Calculated properties

amorphous InGaZnO4, O atom (bonded to 1 In, 1 Ga and 1 Zn; 3.98 Å from the defect) at interstitial H (charge -1; as H on metal; nearest metals Zn at 1.7 Å, Zn at 1.7 Å, Ga at 2.2 Å, In at 2.8 Å and In at 3.0 Å) / LAK on r2SCAN geometries (remark: such values missed their lab check; a learned potential made the glass; usually not the lowest form at this charge) / ¹⁷O C_Q 4.41 MHz